Simulation summary

tetragonal ZrPt<sub>6</sub>Ga (P4/mmm) | r²SCAN | second-order elastic constant C<sub>11</sub>: 318 GPa | second-order elastic constant C<sub>12</sub>: 193 GPa | second-order elastic constant C<sub>13</sub>: 197 GPa | second-order elastic constant C<sub>33</sub>: 319 GPa | second-order elastic constant C<sub>44</sub>: 102 GPa | second-order elastic constant C<sub>66</sub>: 103 GPa